Simulation summary

At the MACE-MPA-0 (machine-learned potential) level, a neutral Sc vacancy in ScBiO2S (space group P-6m2) (30-atom cell, from the pure elements) shows a formation energy of 8.43 eV.

According to r²SCAN, a neutral tungsten-on-aluminum antisite defect (W_Al) in W2AlN (space group P63/mmc, No. 194) (32-atom simulation cell, with respect to the elemental phases) has a formation energy of 1.42 eV.

At the PET-OMat-S (machine-learned potential) level, a neutral missing germanium atom (V_Ge) (site 1 of 2) in ordered Ge2.5Si0.5N4 (space group I-4, No. 82) (28-atom simulation cell, with respect to the elemental phases) shows a formation energy of 7.65 eV.

According to GGA-PBEsol, a neutral missing silicon atom (V_Si) (site 5 of 9) in ordered Ge0.5Si4.5C2 (space group Cm, No. 8) (42-atom simulation cell, with respect to the elemental phases) has a formation energy of 1.32 eV.